First-principles data

Crystal; System; Method; Remark; ⁷¹Ga NMR quadrupolar coupling parameter C_Q [MHz]; Quadrupolar asymmetry
amorphous InGaZnO4 of low density (5.24 g/cm³); Ga atom (bonded to 4 O at 1.77 to 1.85 Å), defect-free, quenched sample 5; DFT-r2SCAN; "such values missed their lab check; a learned potential made the glass"; -14.7; 0.58